We ran r²SCAN+U on KCdPuCl₆ [P3̄1c] and found that its energy above the ground-state hull is 28 meV per atom and its theoretical density is 3.54 g cm⁻³. We ran r²SCAN+rVV10 on (XeF₂)(IF₅) [I4/m] and found that its average QTAIM atomic volume of Xe is 32.1 Å³, its average QTAIM atomic volume of I is 12.6 Å³ and its average QTAIM atomic volume of F is 14.7 Å³.